OH-terminated amorphous SiO<sub>2</sub> (4.1 OH nm⁻²), reaction [C2H5O]* + MoCl5 → Cl* + [C2H5O]MoCl4 at a full inhibitor layer of ethanol (bound by EtOH + OH* → C2H5O* + H2O; 3.4 per nm²), supercell area 1.45 nm², p<sub>gas</sub> = 10 Pa / transition-state theory on rev-vdW-DF2//r²SCAN+rVV10 (remark: not checked against measurements; one patch of a glass that a learned potential made; the slab has a lower form; with estimated vibrations) / log10 of the net rate per site in s⁻¹ at 250 °C, ignoring competing reactions: -7.1 / log10 of the net rate per site in s⁻¹ at 400 °C, ignoring competing reactions: -5.9 / log10 of the net rate per site in s⁻¹ at 550 °C, ignoring competing reactions: -5.1
clean C54-TiSi<sub>2</sub>(001) slab, C atom (bonded to 3 H and Si; one of 3 alike) of intact adsorbed SiMe3(NMe2), areal coverage of 0.64 per square nanometer / r²SCAN on r²SCAN+rVV10 geometries (remark: the thin slab distorts; the surface is metastable, as it has a lower form; a bond of the surface opens; the hole is probably overscreened in this small cell; a charge-transfer final state, so the main line may lie higher) / QTAIM charge of C in the presence of the core hole, including the hole's charge: -1.41 e / increase in the adsorbate's Bader electron population with the core hole (an overestimate of the charge transfer): 0.51
single Re adatom on a free-standing pristine 1H-MoTe<sub>2</sub> monolayer / HSE06+rVV10 on r²SCAN+rVV10 geometries (remark: the same calculation in r2SCAN+rVV10 missed its lab check; a second code binds it more weakly) / E<sub>sheet</sub> + E<sub>free</sub> atom − E<sub>sheet</sub>+atom at the most stable site: 5.43 eV / transition-state energy relative to the isolated atom, for passage through the sheet: -1.22 eV
amorphous InGaZnO4 (cooled at 270 K/ps), O atom (bonded to 2 In and 2 Zn; 3.22 Å from the defect) at interstitial H (charge -1; as H on metal; nearest metals Ga at 1.6 Å, Ga at 2.2 Å, In at 2.2 Å, Ga at 2.8 Å and Zn at 3.0 Å) / HSE06 on r²SCAN geometries (remark: such values missed their lab check; a learned potential made the glass; usually not the lowest form at this charge; the sign means little, as η is near 1) / NQCC C_Q for ¹⁷O: -1.74 MHz
initially bare Al(110), after adsorbing 4.4 I per nm², reaction I(g) → I(surface), 0.90 nm² cell / rev-vdW-DF2//r²SCAN+rVV10 (remark: r2SCAN+rVV10 missed its lab check) / cumulative average reaction energy up to this coverage, starting from zero: -2.73 eV
polar orthorhombic (Pca21) Hf<sub>0.5</sub>Zr<sub>0.5</sub>O<sub>2</sub> with Y on 6.25% of the cation sites and compensating vacancies on 1.56% of the O sites, (001)-oriented film at +1% epitaxial strain, biaxial, one Hf<sub>15</sub>Zr<sub>15</sub>Y<sub>2</sub>O<sub>63</sub> special quasirandom structure, uniform switching through the Pbcm phase, oxygen ions passing through the cation planes / r²SCAN+rVV10 (remark: this method missed its lab check; real films switch at far lower fields) / intrinsic coercive field from max. dE/dP along the path, forward switching: 16.9 MV/cm / homogeneous-switching coercive field from the path's steepest slope, backward: 16.0 MV/cm
LiMgPdSb (F-43m), at the r2SCAN equilibrium geometry / r²SCAN + Boltzmann transport with a constant relaxation time (remark: this method missed its lab check on Hall coefficients for a constant mean free path; the lattice has imaginary phonons at 295 K in one or more functionals) / ordinary R<sub>H</sub> at 295 K (low-field limit, negative if electron-like): 35.4 ×10⁻¹⁰ m³/C
isolated neutral C–Sr diatomic system, sign convention: + for a positive Sr end, state: lowest found / scalar-relativistic r²SCAN / net electric dipole at a pair distance of 0.125 Å: 0.37 D / net electric dipole at a pair distance of 0.15 Å: 0.24 D / net electric dipole at a pair distance of 0.2 Å: 0.16 D / net electric dipole at a pair distance of 0.25 Å: 0.25 D / net electric dipole at a pair distance of 0.3 Å: -0.39 D / net electric dipole at a pair distance of 0.35 Å: -0.35 D
B4 zinc monoxide, O-site S (S<sub>O</sub>), defect charge q = 0, n<sub>def</sub> = 1 × 10^20 cm^-3, orientation-averaged / r²SCAN + T-matrix and Boltzmann transport (remark: this method missed its lab check) / lattice thermal conductivity at room temperature with a boundary scattering length of 20 nm: 9.93 W/m-K / lattice thermal conductivity at room temperature with a boundary scattering length of 100 nm: 18.5 W/m-K / lattice thermal conductivity at room temperature with a boundary scattering length of 1000 nm: 29.4 W/m-K
β-Si<sub>3</sub>N<sub>4</sub>(0001) surface terminated with 6.0 OH nm⁻² and 6.0 NH nm⁻², reaction O-H* + HfCp2Cl2 → O-Hf(C5H5)2Cl* + HCl (HfCp2Cl2 = dichlorobis(cyclopentadienyl)hafnium), surface cell area 1.50 nm² / r²SCAN+rVV10 (remark: the saddle may be that of another motion; the slab has a lower form) / Bader charge of the reacting H atom at the transition state: 0.31 e / Bader charge of the reacting Hf atom at the transition state: 2.32 e / Bader charge of the reacting Cl atom at the transition state: -0.31 e
wurtzite indium mononitride, N-site As (As<sub>N</sub>) / HSE06 hybrid DFT (remark: an unsure finite-size correction; not converged with the cell's size; this method missed its lab check) / donor level (+/0) above E<sub>v</sub>: 0.21 eV / donor level (+/0) below E<sub>c</sub>: 0.47 eV
alpha-Al2O3 (R-3c), Si on Al's site next to interstitial O, in its lowest form at each charge / HSE06 hybrid DFT (remark: not checked against measurements) / P<sub>min</sub> (q = -1, E<sub>F</sub> at VBM), lowest principal value of the elastic dipole tensor P<sub>ij</sub> (P > 0 for expansion): 0.0 eV / intermediate principal value of the force dipole tensor (elastic dipole, positive for dilation of the crystal) in the -1 charge state, E<sub>F</sub> at the valence band top: 16.0 eV / maximum eigenvalue of the elastic dipole tensor P<sub>ij</sub> for q = -1 and E<sub>F</sub> = E<sub>VBM</sub> (positive = expansive): 20.5 eV
freestanding (001)-oriented film of TiO<sub>2</sub> in the α-PbO<sub>2</sub> structure (Pbcn, 6 cation layers thick), hkl relative to a 4.5 Å × 5.5 Å × 4.9 Å cell, unpassivated / r²SCAN+rVV10 (remark: not checked against measurements; the k-mesh can miss a band edge) / electron affinity measured from the bulk E<sub>C</sub> to the mean of the two surface vacuum levels: 4.39 eV
zincblende boron monophosphide, B-site Hf (Hf<sub>B</sub>), q = +1, Hf relaxed off-site, no electron–phonon scattering / r²SCAN + T-matrix and Boltzmann transport (remark: this method missed its lab check on dopants that give free carriers) / lattice thermal conductivity at room temperature for a defect concentration of 1 × 10¹⁷ cm⁻³: 463 W/m-K / k<sub>L</sub> (300 K, defect conc. 1e18 cm⁻³): 416 W/m-K / lattice thermal conductivity κ<sub>l</sub> (300 K, 1e19 defects/cm³): 274 W/m-K / lattice thermal conductivity at room temperature for a defect concentration of 1 × 10²⁰ cm⁻³: 96.6 W/m-K
W(110): N<sub>2</sub>* → 2 N* / rev-vdW-DF2 (remark: not checked against measurements) / ΔE of reaction with adsorbates at infinite separation: -2.17 eV
ligand substitution reaction [Cr(NH<sub>3</sub>)<sub>5</sub>(H<sub>2</sub>O)]³⁺ + NH<sub>3</sub> → [Cr(NH<sub>3</sub>)<sub>6</sub>]³⁺ + H<sub>2</sub>O in water / PBE0-D3(BJ)/SMD//B3LYP-D4 with 12 explicit outer waters (remark: the same calculation in ωB97M-V/SMD missed its lab check; the method's mean absolute error on like measurements is 2.2 log units) / base-10 logarithm of the binding constant K at 25 °C: 2.4
amorphous multicomponent oxide with In, Ga and Zn cations in a mole ratio of 10:1:1, O atom (neighbours Ga at 1.89 Å (which has 4 O), In at 2.14 Å (5 O), In at 2.26 Å (5 O), Zn at 2.28 Å (4 O); 2.5 Å from the defect) at an O vacancy holding one H (charge +1; as H on metal; the missing O was bonded to 2 In, 1 Ga and 1 Zn; nearest metals In at 2.1 Å, Zn at 2.2 Å, In at 2.2 Å, Ga at 2.4 Å and In at 3.6 Å) / HSE06 on r²SCAN geometries (remark: such values missed their lab check; a learned potential made the glass) / NQCC C_Q for ¹⁷O: -3.22 MHz / electric field gradient asymmetry parameter: 0.57
wurtzite aluminium nitride, N-site B (B<sub>N</sub>), -2 charge state, 1 × 10²⁰ defects per cm³, excluding scattering by free carriers, isotropic average / r²SCAN + T-matrix and Boltzmann transport (remark: this method missed its lab check on dopants that give free carriers; the defect's scattering is probably a little low; the change in the bonds probably reaches beyond the atoms calculated) / lattice thermal conductivity at room temperature with a boundary scattering length of 20 nm: 30.2 W/m-K / lattice thermal conductivity at room temperature with a boundary scattering length of 100 nm: 67.8 W/m-K / lattice thermal conductivity at room temperature with a boundary scattering length of 1000 nm: 121 W/m-K
bare Cu(111) surface, Cl atom (in Cl2HSi; bonded to Si; one of 2 alike) of reacted SiHCl3 (split into Cl2HSi (on Cu) and Cl (on Cu)), areal coverage of 1.14 per square nanometer / PBEsol ΔSCF on r²SCAN+rVV10 geometries (remark: not checked against measurements; other products may be lower) / BE(Cl 2p3/2) + Φ(adsorbate-free surface) − BE(Cl 2p3/2, Cl bonded to Si in SiHCl<sub>3</sub> gas): -2.72 eV
Mo(110) with one threefold-site O atom per two top-layer Mo atoms (2×1 periodicity), O atom (in C6H15O3Si; bonded to C and Si; one of 2 alike) of reacted Si(OEt)4 (split into C6H15O3Si (on Mo and O) and C2H5O (on Mo)), areal coverage of 0.89 per square nanometer / r²SCAN ΔSCF on r²SCAN+rVV10 geometries (remark: not checked against measurements; other products may be lower) / initial-state part of the O 1s shift (relative to O bonded to C and Si in gaseous Si(OEt)4, after adding the adsorbate-free surface's work function): 1.57 eV
4H-carborundum (P6<sub>3</sub>mc), Si-site Os (Os<sub>Si</sub>), ground-state configuration in each charge state / DD-r²SCAN (remark: not checked against measurements) / relaxation volume ΔV<sub>rel</sub> of the 0 charge state: 6.2 Å³ / dE_f/dε for biaxial strain in the (001) plane, tension positive, q = 0: -161 meV/% / dE_f/dε (uniaxial stress ∥ [100], tensile ε > 0, q = 0): -64 meV/%
amorphous HfO2 with 6.7 OH per nm², (cyclopentadienyl)tris(dimethylamido)hafnium adsorbed on a full inhibitor layer of (dimethylamino)trimethylsilane (bound by SiMe3(NMe2) + H* → SiC3H9* + C2H7N; 2.5 per nm²), 1.19 nm² cell, gas at 10 Pa / transition-state theory on optB88-vdW//r²SCAN+rVV10 (remark: not checked against measurements; one patch of a glass that a learned potential made; with estimated vibrations) / log10 of the equilibrium site occupancy (fraction of sites) by the intact molecule at 250 °C, neglecting reactions: -5.1
the reaction BC* → B* + C* on Al/Sc-terminated Al3Sc(111) / rev-vdW-DF2 / B-C bond length in the transition state (breaking bond): 2.26 Å / magnitude of the imaginary vibrational wavenumber at the saddle point, slab kept rigid: 88 cm-1 / net Bader charge of the adsorbate at the transition state: -4.51 e / ZPE correction to E<sub>a</sub>,fwd: -0.05 eV
an isolated pair of neutral Na and Y atoms, lowest electronic state found, the interaction energy over the bare nuclei's repulsion / scalar-relativistic r²SCAN (remark: not checked against measurements) / φ(r = 1.8 Å): 0.00141 / φ(r = 2 Å): 0.000805 / φ(r = 2.2 Å): 0.000444 / φ(r = 2.4 Å): 0.000212 / φ(r = 2.6 Å): 6.45e-05 / φ(r = 2.8 Å): -1.86e-05
amorphous In-Zn oxide (In:Zn = 1:1), O atom (bonded to 1 In and 2 Zn; 2.87 Å from the defect) at an O vacancy (charge +2; the missing O was bonded to 3 In and 1 Zn; nearest metals In at 2.1 Å, Zn at 2.5 Å, In at 2.6 Å, In at 2.6 Å and In at 3.5 Å) / r2SCAN meta-GGA (remark: not checked against measurements; a learned potential made the glass; includes a lasting rearrangement of the glass; without the cell's charged background, about 0.2 eV higher per unit of positive charge; with the core hole its sign may differ) / ΔE<sub>B</sub>(O 1s, initial state) with respect to the pristine-film O average: -0.63 eV / initial-state ΔBE(O 1s) vs. the same atom without the defect: -0.12 eV
gas-phase reaction WH2Cp2 → WHCp2 + H / CCSD(T)//PBE0-D3(BJ) (remark: not checked against measurements) / enthalpy of reaction at 298 K: 312.8 kJ mol⁻¹
aqueous cleavage of the Si-Si bond of SiH2(OH)-SiH2PH2 (a cluster model of phosphorus-doped silicon) by HF2⁻, 3 additional explicit H₂O, etchant at 1 mol L⁻¹, alternative pathway (associative) rather than the lowest found / ωB97M-V/SMD//B3LYP-D4 (remark: this method missed its lab check) / free energy of activation ΔG<sub>act</sub> (25 °C, max. rise from reactants or any prior minimum): 67.0 kJ mol⁻¹
α-gallium mononitride, gallium–nitrogen divacancy (V<sub>Ga</sub>–V<sub>N</sub>), charge +1, spin 1/2, about C1 symmetry, nucleus: N with 3 Ga at 1.92 to 1.93 Å, with the most spin / HSE06 hybrid DFT / ¹⁴N isotropic hyperfine coupling constant: 37.5 MHz / ¹⁴N dipolar HFCC A<sub>dip</sub> (A∥ = A<sub>iso</sub> + 2A_dip): 38.3 MHz / ¹⁴N quadrupole coupling constant e²qQ/h: 4.18 MHz / asymmetry parameter η: 0.06 / integrated spin magnetization in the atom's Voronoi volume: 0.845 electrons / net s-electron spin within the atom's projector augmented-wave sphere: 0.024 electrons
O-deficient site (V_O) with added H close to the a-HfO<sub>2</sub>/a-SiO<sub>2</sub> interface, a-HfO<sub>2</sub> side of interface 1, d = 1.2 Å / r2SCAN meta-GGA (remark: one site in one model; a metastable level in HSE06; the glass itself may hold the carrier; the same calculation in HSE06 missed its lab check) / Fermi level above the amorphous HfO<sub>2</sub> VBM at which charge states +1 and 0 have equal formation energy: 3.82 eV
an isolated pair of neutral B and Kr atoms, lowest electronic state found, relative to the separate atoms / scalar-relativistic CCSD(T) (remark: not checked against measurements) / energy relative to the separated atoms at R = 0.4 Å: 788.9 eV / energy relative to the separated atoms at R = 0.45 Å: 572.8 eV / energy relative to the separated atoms at R = 0.5 Å: 425.5 eV / energy relative to the separated atoms at R = 0.6 Å: 251.3 eV / energy relative to the separated atoms at R = 0.7 Å: 159.8 eV / energy relative to the separated atoms at R = 0.8 Å: 104.9 eV
AlCl3 adsorbed on bare diamond(100), with symmetric dimers (2×1), coverage 0.99 per nm², intact / RPBE-D3//r²SCAN+rVV10 (remark: the same calculation in r2SCAN+rVV10 missed its lab check; partly dissociated, with a bond stretched by over 18%) / E<sub>ads</sub> (vs. ½ Al<sub>2</sub>Cl<sub>6</sub>): -1.42 eV
OsSi (Pm-3m), randomly placed Os vacancies, 6.1 per 100 lattice sites, or 12% of the Os sites / GGA-PBEsol / d<sub>min</sub>(Os–Os): 2.85 Å / smallest separation between any osmium atom and its nearest silicon neighbour: 2.39 Å / d<sub>min</sub>(Si–Si): 2.53 Å